Calculated properties

formula  system  functional  remark  shortest bond length Si-Si [Å]  longest bond length Si-Si [Å]  bond length Si-Si (to the adsorbate) [Å]
unpassivated silicon (100) in the p(2×2) tilted-dimer structure  surface Si atom (bonded to 3 Si, and to Si of the adsorbate; 0.3 Å below the adsorbate-free surface's top heavy atom) beside reacted SiBr4 (split into Br3Si (on Si) and Br (on Si)), θ = 0.85 nm⁻²  r²SCAN+rVV10  other products may be lower  2.35  2.42  2.32